Calculated properties

r²SCAN+rVV10 gives the reaction Ge-Se + H2O → Ge-OH + H-Se of one molecule with one Ge-Se bond in amorphous GeSe2 network (site selected as typical, Ge–Se distance 2.39 Å, first shell of 4 Se for the attacked Ge and 2 Ge for the leaving Se, Ge–Se–Ge = 78°) (remark: this method missed its lab check on reaction energies; a learned potential made the glass) an E(product) − E(empty glass) − E(free molecule) of 0.37 eV. DFT (LDA) gives NaCl-type CaO with 8 Ba substituted for Ca per 16 formula units (one SQS realization, zero-stress geometry, s.g. P1, a ≤ b ≤ c in pseudocubic notation) (remark: the same calculation in r2SCAN+rVV10 missed its lab check) a soft phonon frequency for polarization along a of 189 cm-1, a frequency of the soft mode polarized along b of 159 cm-1, a soft phonon frequency for polarization along c of 178 cm-1, a relative weight of the soft mode in the phonon part of the permittivity (E ∥ a) of 0.12, a relative contribution of the soft mode to the lattice dielectric constant along b of 0.15 and a soft-mode fraction of the ionic dielectric constant along c of 0.08. DFT-HSE06 predicts that the oxygen interstitial (O_i) in the vicinity of the SiO2–4H-SiC(11-20) interface (0.8 Å inside a-SiO2 from interface 1, Si coordination number 2 (q = 0) and 2 (q = -2)) (remark: one site in one model; its rebonding leaves an atom further out short of a bond; its depth differs with its charge; this method missed its lab check) has a C-13 A_iso for the atom with the most unpaired spin in the -1 charge state of 96.2 MHz. rev-vdW-DF2//r²SCAN+rVV10 predicts that the etch step (*N)(*O)2Si(NH2) + HCl(g) → (*N)(*O)2SiCl + NH3(g) (HCl replacing NH2) on a-Si2N2O with coverages of 1.7 nm⁻² for NH2, 3.4 nm⁻² for OH and 3.4 nm⁻² for NH (at the Si atom initially bonded to two O (1.63, 1.64 Å) and two N (1.71, 1.72 Å), 1.71 Å bond cleaved, 1.18 nm² surface cell) (remark: not checked against measurements; its edge-sharing tetrahedra may be unusually reactive; one patch of a glass that a learned potential made; one site of one small amorphous model; the surface is metastable, as it has a lower form) has an overall reaction energy (isolated reactants to isolated products) of -0.40 eV, an energy of the adsorbed products relative to the separated reactants of -0.93 eV and an E_des of the gaseous product of 0.53 eV. r²SCAN with semicore states predicts that an O atom (bonded to 4 In at 2.18 to 2.30 Å) in amorphous In-Zn-O with In:Zn = 5:1 (quenched structure 6, no defects) (remark: such values missed their lab check; a learned potential made the glass) has a C_Q(¹⁷O) of 1.77 MHz. r²SCAN+rVV10 gives the reaction Ti(NMe2)4 → Ti(NMe2)3* + NMe2* (dissociative adsorption) on pristine Co(0001) surface (0.84 nm² slab cell) (remark: crowded by its periodic images) a TS bond length of the Ti–N bond that is cleaved of 3.06 Å and a ν_i(TS), lower bound of 71 cm-1. r²SCAN+rVV10 gives a free-standing (011) film of 8 cation layers cut from monoclinic (P21/c) Hf0.5Zr0.5O2 (Hf and Zr in alternate planes, with 1 × (3 O replaced by 2 N) on each face per 38 Å² cell) (remark: not checked against measurements; the k-mesh can miss a band edge) an EA (bulk band edge, higher-vacuum-level surface) of 1.09 eV and a bulk-referenced electron affinity (lower-vacuum-level side) of 1.05 eV. PBEsol on HSE06 geometries gives a defect pair of an O-for-As substitution and a Se-for-As substitution (OAs–SeAs) in zinc-blende gallium arsenide in F-43m (charge +1, spin 1/2, about Cs symmetry, nucleus: As with 4 Ga at 2.44 to 2.46 Å, 2.46 Å from the atom with the most spin, mean of 2 alike) (remark: this charge is never the stable one) a C_Q(⁷⁵As) of 30.9 MHz and a site spin magnetisation (Voronoi-cell integration) of 0.075 electrons. rev-vdW-DF2//r²SCAN+rVV10 predicts that the etch step (*N)2(*NH)Si(OH) + HCl(g) → (*N)2SiCl(OH)···*NH2 (HCl adding across the Si-N back bond (to *NH)) on (0001) surface of β-Si3N4 terminated by NH2 (6.0 nm⁻²) and NH (6.0 nm⁻²) (periodic slab with a lateral area of 1.50 nm²) (remark: not checked against measurements; a proton is already shared or passed in the adsorbed state) has a reactant adsorption energy (negative if bound) of -0.91 eV. rev-vdW-DF2 gives monolayer ZrSe2 on a polar monolayer of α-In2Se3-type Al2Se3 (1×1 on 1×1 cells, the polar layer strained to fit, the polar layer's dipole towards ZrSe2, which lies on its fourfold side) (remark: not checked against measurements; rough, as the gap is nearly or fully closed) a valence band discontinuity (E_v of ZrSe2 minus E_v of the polar layer) of -0.410 eV, a vacuum-aligned VBM of ZrSe2 (vacuum taken below the polar layer) of -7.048 eV, a ΔE_C (ZrSe2 − polar layer) of -1.706 eV and a conduction band minimum of ZrSe2 relative to the vacuum level below the polar layer of -6.642 eV. RPBE//r²SCAN+rVV10 predicts that the removal of one surface atom as H2O(g) on HF/anatase-TiO2(001) (coverage 5.5 nm⁻², clean starting surface) (lateral cell area of 1.28 nm²) (remark: not checked against measurements; a rebuilt layer, which a real surface needn't reach; an upper bound; the starting surface has a lower form) has a lowest-energy removal cost among the sites examined, any ligands taken off the surface of 0.42 eV. harmonic transition-state theory on r²SCAN+rVV10//rev-vdW-DF2 gives the reaction CH3CH(CH3)OH* → CH3CH(CH2)OH* + H* on Ir(111) precovered with 2.9 CH2CHCH2 per nm² (1.03 nm² cell) (remark: the same calculation in rev-vdW-DF2 missed its lab check on clean surfaces' barriers; the layer rearranges into a higher form than its reference, and a lower one may exist; may be too fast, as any rise to the separated fragments isn't counted) a log10(k_f/s⁻¹) at 200 °C of 5.0, a log10(k_f/s⁻¹) at 300 °C of 6.2 and a log10(k_f/s⁻¹) at 400 °C of 7.1. RPBE//rev-vdW-DF2 predicts that CH3I* dissociation to CH3* + I* over Si-terminated HfSi(210) (lattice constants b < c < a) (remark: not checked against measurements) has a Δ_rE for separately adsorbed species of -0.73 eV. DD-PBE0 on HSE06 geometries gives C on O's site next to Zn on Al's site in α-Al2O3 in R-3c (charge -1, spin 1, about C1 symmetry) (remark: such values missed their lab check; not corrected for spin contamination) an electron spin dipole-dipole part of the fine-structure parameter D of 20831 MHz and a magnitude of the zero-field splitting parameter E (spin-spin contribution only) of 192 MHz. DD-PBE0 on HSE06 geometries predicts that a defect pair of a B-for-Al substitution and a Be-for-Al substitution (BAl–BeAl) in 2H-aluminum nitride (charge 0, spin 1/2, about C1 symmetry, nucleus: Al with 4 N at 1.88 to 1.93 Å, 4.3 Å from the atom with the most spin) (remark: the isotropic part lacks core polarization) has an a_iso(²⁷Al) of 12.1 MHz and an axial part b of the aluminum-27 hyperfine interaction (A∥ = A_iso + 2b) of 2.74 MHz. BEEF-vdW on rev-vdW-DF2 geometries predicts that an ordered monolayer of the sulfonic acid C4H10O3S (R-SO3H → RSO3* + ½ H2, R = butyl) on bare NiAl(110) (remark: not checked against measurements; a small difference, which magnifies errors) has a differential reaction energy per molecule from 3.46 to 4.33 molecules/nm² (negative = favorable) of -1.7 eV. rev-vdW-DF2 predicts that B on 1L 1T-ZrS2 (one adsorbed atom) (remark: not checked against measurements) has an energy of adsorption from the free atom (negative for stable adsorption) of -4.018 eV. ωB97M-V/SMD//B3LYP-D4 predicts that the first intermediate in the aqueous cleavage of the Ge-O bond of Ge(OGeH3)(OH)2-OGeH3 (a cluster model of GeO2) by H3PO4 (3 further explicit waters, etchant at 1 mol/L, associative path; at this point: adduct) has a Wiberg bond index (WBI) for the Ge-O bond to the departing group of 0.66, a charge of the central Ge in Knizia's intrinsic atomic orbital scheme of 1.73 e and an IAO-derived partial atomic charge on the O being displaced of -0.92 e. DFT-r2SCAN predicts that Cr in fcc Rh at the Σ = 11 symmetric tilt boundary, GB plane (113), rotation axis [1-10] (area per solute atom of 0.84 nm²) (remark: not checked against measurements) has a surface binding energy of the solute relative to a substitutional site in bulk Rh, negative for binding, for the site inherited from the cleaved boundary of 0.05 eV. PBEsol on rescaled r²SCAN geometries predicts that interstitial O diffusion in hexagonal NbSi2 (niobium disilicide) in P6222 (remark: not checked against measurements; reaching this path from the most stable site may cost more) has an E_m (3D diffusion, without ZPE) of 0.80 eV and a 3D diffusion barrier with r2SCAN zero-point correction of 0.78 eV. DD-r²SCAN gives a defect pair of a substitutional N dopant and an O interstitial defect (N_Si–O_i) in diamond cubic silicon (μ_tot(q = 0) = 1 μB, μ_tot(q = -1) = 0 μB) (remark: such values missed their lab check) a vertical absorption energy for exciting an electron from the defect at charge -1 to the conduction band of 0.44 eV and a vertical transition energy for radiative hole capture, initial charge state -1 of 0.71 eV. LAK with a full core hole on r²SCAN geometries predicts that an O atom (neighbours Ga at 1.86 Å (which has 4 O), In at 2.09 Å (5 O), In at 2.22 Å (5 O); 2.57 Å from the defect) at an O vacancy (charge 0; the missing O was bonded to 3 In and 1 Ga; nearest metals Ga at 1.6 Å, In at 2.0 Å, In at 2.3 Å, In at 2.7 Å and Ga at 3.4 Å) in amorphous In-Ga oxide (In:Ga = 3:1) (1 eV broadening, energy scale calibrated to ZnO's measured peak) (remark: not checked against measurements; a learned potential made the glass; it may ionize in a larger cell) has an O K-edge absorption cross section at the 1st of 3 peaks of 0.89 Mb, an O K-edge XAS intensity at the top of peak 2 of 3 (as a cross section) of 0.87 Mb and an absolute height of the 3rd of 3 oxygen K-edge absorption peaks of 0.49 Mb. PBEsol ΔSCF on r²SCAN geometries gives a Ti atom (bonded to 1 O at 2.08 Å, 1 C at 2.10 Å and 4 Al at 2.73 to 3.08 Å; bonded to the added O; 1.8 Å into the electrode from the electrode's outer plane) at O on C's site (2.0 Å into the electrode from the electrode's outer plane) in a stack of amorphous HfO2 between Ti3AlC(001) electrodes (remark: atoms' shifts narrowly missed their lab check; one small model of the interface; the stack's own moments are left out) a Ti 2p core-level shift relative to the same atom in the defect-free structure of 0.09 eV, an initial-state contribution to the Ti 2p core-level shift relative to the same atom without the defect of 0.18 eV and a final-state relaxation contribution to the Ti 2p BE shift vs. the same atom with no defect of -0.09 eV. DFT-r2SCAN gives a Ga vacancy near the interface of Al2O3 on GaN(0001) (0.8 Å into the GaN from interface 1, the Ga face, (0001), of GaN against Al2O3) (remark: one site in one model; a metastable level in HSE06; a broken-symmetry spin state; the same calculation in HSE06 missed its lab check) an ε(0/-1) − E_VBM, GaN of 0.56 eV.